DFT results

1. Si vacancy with added 4 H near the interface of SiO2 on 4H-SiC(11-20), interface 1, depth 2.3 Å on the 4H-SiC side: HSE06 (remark: one site in one model; shallow levels aren't counted) most stable charge state from the VBM to the CBM of 4H-SiC 0.00 e